First-principles data

| compound | space group | case | theory | remark | ΔHf [eV/atom] |
|---|---|---|---|---|---|
| Au2Cu2In3Sn | Pmm2, #25 | - | DFT-PBEsol | doubtful: it includes the strain energy of another functional's geometry | -0.1 |
| Cd4S2TeSe | P-4m2, #115 | (2,2) superlattice | DFT-PBEsol | - | -0.5 |